{"compound": "C on Si's site near the interface of nitrided SiO2 on the polar faces of 4H-SiC", "system": "1.1 Å into the 4H-SiC from interface 2, the C face, (000-1), of 4H-SiC against nitrided SiO2, at a site bonded to 2 C + 2 N", "method": "HSE", "remark": "one site in one model", "net spin moment, q = -2 [Bohr magnetons]": 0.00, "d(C–C), shortest bond of the C atom, q = -2 [angstrom]": 1.378, "IAO charge of the C atom, charge state -2 [e]": 0.16}